DFT results

CaMn4Ga8 (I4/mmm, tetragonal)
functional: r2SCAN meta-GGA
G: 46.5 GPa
Young's modulus E: 114 GPa
lateral contraction ratio ν: 0.23
ρ: 6.44 g/cm³
bulk modulus: 68.8 GPa
Ranganathan–Ostoja-Starzewski anisotropy index: 0.06

C9H8N2S5 (P-1, triclinic)
functional: r2SCAN+rVV10
hole effective mass along [101]: 3.7 m_e
hole effective mass along a direction 9° from [10−1]: 8.8 m_e